DFT results

According to HSE12s, the (100) facet of Ta<sub>4</sub>Ga<sub>2</sub>N (tantalum gallium nitride) (No. 55) (7.2 Å thick layer) (remark: doubtful: it includes the strain energy of another functional's geometry) has a surface energy of 2.63 J/m2. According to rVV10, ZrSnS<sub>4</sub> (zirconium tin sulfide) (No. 11) has a bulk modulus of 36 GPa. At the SCAN+rVV10 level, VTl<sub>2</sub>Cl<sub>5</sub>F (No. 107) (remark: doubtful: it includes the strain energy of another functional's geometry) shows a formation energy of -1.61 eV/atom. At the r2SCAN+D3(BJ) level, calcium on the tin site in cadmium stannate (No. 55) (on 1 of 4 sublattice sites) shows a substitution energy of 1.91 eV. At the DFT (PBEsol) level, Y2CuAgSe4 (Pm) shows a longitudinal speed of sound in a polycrystal of 3.880 km/s, a transverse speed of sound in a polycrystal of 2.010 km/s and an elastic Debye temperature of 233.6 K. According to N12-SX, the (11-20) facet of K-Cd-Bi compound K<sub>4</sub>CdBi<sub>2</sub> (No. 166) (15.2 Å thick layer) has an ionization potential of 2.97 eV. According to HSEsol, a sheet of ZrF4 has an ionization potential of 11.55 eV. According to DFT (r2SCAN), K<sub>2</sub>NaCdF<sub>6</sub> (potassium sodium cadmium fluoride) (No. 87) (remark: doubtful: the average over energy may be far from the value at the Fermi level itself, and can even change the other way) has a density of states within about 0.2 eV of the Fermi level of 0.917 states/eV per atom. According to DFT (r2SCAN), the (100) facet of InBa<sub>2</sub>O<sub>3</sub>F (No. 129) (6.2 Å thick layer) has a mean distance to the nearest neighbour of 2.279 Å, a distance between the film's outermost nuclei of 4.337 Å and a shortest distance between two atoms of 2.075 Å. According to SevenNet-0 (machine-learned potential), Ba3In2AsP3 (Cm) has a transverse speed of sound in a polycrystal of 1.433 km/s and an elastic Debye temperature of 152.2 K. At the hybrid DFT (HSE06) level, neutral aluminum on the copper site in Ni-Cu-Al compound Ni<sub>3</sub>CuAl<sub>4</sub> (No. 229) (32-atom cell, μ<sub>i</sub> = μ<sub>i</sub>(pure element)) (remark: doubtful: it includes the strain energy of another functional's geometry) shows a formation energy of 1.03 eV. At the DFT (r2SCAN) level, platinum on the indium site in monoclinic indium niobate (on 1 of 8 sublattice sites) shows a substitution energy of 4.74 eV. According to DFT (r2SCAN), the (110) facet of Zr-Co-Pd compound Zr<sub>4</sub>CoPd (No. 124) (9.1 Å thick layer) has a mean distance to the nearest neighbour of 2.642 Å, a distance between the film's outermost nuclei of 8.354 Å and a shortest distance between two atoms of 2.414 Å. At the DFT (r2SCAN) level, the (100) facet of Sn<sub>2</sub>SiGe<sub>3</sub> (No. 119) (8.4 Å layer with hydrogen surface passivation) shows a calculated band gap of 0.88 eV. According to DFT (PBEsol), the (11-20) facet of Hg<sub>2</sub>ZnTe<sub>3</sub> (mercury zinc telluride) (No. 156) (9.0 Å thick layer) has an electron affinity of 4.10 eV. At the hybrid DFT (HSE06) level, tin on the phosphorus site (next to 1 Al and 3 In) in Al<sub>2</sub>In<sub>3</sub>NP<sub>4</sub> (No. 8) (on 1 of 12 sublattice sites) shows a calculated gap between filled and empty levels of 0.000 eV. According to DFT (LDA), a (100) film of Ti-Al compound Ti<sub>2</sub>Al<sub>3</sub> (parent-cubic {110} orientation, with a thickness of about 8 Å) has a work function of 3.53 eV. According to EAM (force field), the (110) facet of Co-Ni-Cu compound CoNi<sub>3</sub>Cu<sub>2</sub> (No. 99) (3.5 Å thick layer) has a surface energy of 1.82 J/m2. According to DFT (LDA), the (11-20) facet of SrIn<sub>2</sub>N<sub>2</sub> (strontium indium nitride) (No. 194) (5.2 Å thick layer) has a work function of 3.28 eV. According to mBEEF, the (010) facet of VTi<sub>3</sub>C<sub>2</sub>N<sub>2</sub> (No. 12) (7.5 Å thick layer) (remark: doubtful: the average over energy may be far from the value at the Fermi level itself, and can even change the other way) has a density of states within about 0.2 eV of the Fermi level of 0.469 states/eV per atom. According to DFT (r2SCAN), Cd<sub>6</sub>MgS<sub>3</sub>Te<sub>4</sub> (No. 160) has a lattice constant a of 4.418 Å and a lattice constant c of 75.96 Å. At the hybrid DFT (HSE06) level, the (110) surface of PdZn8 (I4/mmm) (11.5 Å film) shows a work function of 4.27 eV. At the OFR2 level, germanium on the tin site in romarchite (tin monoxide) (on 1 of 16 sublattice sites) shows a density of states within about 0.4 eV of the Fermi level of 0.048 states/eV per atom. At the hybrid DFT (HSE06) level, a (010) film of Ti-Ni-Cu compound TiNiCu<sub>2</sub> (roughly 8 angstroms thick, using the ordered phase's crystallographic axes) shows a calculated band gap of 0.00 eV.